DFT results

CaYAu2Ga4 (Amm2), neutral Ga vacancy (site 1 of 2), 32-atom cell, from the pure elements; vdW-DF-C09 (remark: doubtful: it includes the strain energy of another functional's geometry); E$_{form}$: 1.55 eV